Calculated properties

Q: What does GFN1-xTB (tight binding) give for CV2 (P-3m1, #164) (+2.4% axial strain along [11-20] at fixed cross-section) (remark: without LO-TO splitting)?
A: The highest optical phonon frequency at Γ is 419 cm-1.

Q: What does PET-MAD-S 1.6 (machine-learned potential) give for Cu2MgSiSe2Te2 (C2) (remark: without LO-TO splitting)?
A: The highest optical phonon frequency at Γ is 380 cm-1.

Q: What does PBEsol give for ordered ZnS0.6Se0.4 (I-4m2, #119) (remark: without LO-TO splitting)?
A: The highest optical phonon frequency at Γ is 321 cm-1.

Q: What does SevenNet-0 (machine-learned potential) give for Ga2O6Sr3 (I4/mmm, #139) (remark: without LO-TO splitting)?
A: The highest optical phonon frequency at Γ is 614 cm-1.

Q: What does PET-OMat-S (machine-learned potential) give for C2GaSiV4 (P-6m2, #187) (remark: without LO-TO splitting)?
A: The highest optical phonon frequency at Γ is 680 cm-1.

Q: What does HSE06 give for Cu2FePd (P4mm, #99) (remark: without LO-TO splitting)?
A: The highest optical phonon frequency at Γ is 237 cm-1.

Task: estimate the PBEsol result for CNTaV (P-3m1, #164) (remark: without LO-TO splitting).
Answer: highest optical phonon frequency at Γ 679 cm-1

Q: What does r²SCAN give for Al3AsBP3 (Pmm2, #25) (remark: without LO-TO splitting)?
A: The highest optical phonon frequency at Γ is 636 cm-1.

Task: estimate the PET-OMAD-S (machine-learned potential) result for Al2As3In (I-4m2, #119) (remark: without LO-TO splitting).
Answer: highest optical phonon frequency at Γ 362 cm-1

Q: What does r²SCAN give for Na2TaBiO6 (R3) (remark: without LO-TO splitting)?
A: The highest optical phonon frequency at Γ is 827 cm-1.

Task: estimate the PBEsol result for Ga5Al3P5As3 (P3m1) (remark: without LO-TO splitting).
Answer: highest optical phonon frequency at Γ 446 cm-1

Q: What does PBEsol give for AlGa4Ni6Tl (I4/mmm, #139) (remark: without LO-TO splitting)?
A: The highest optical phonon frequency at Γ is 250 cm-1.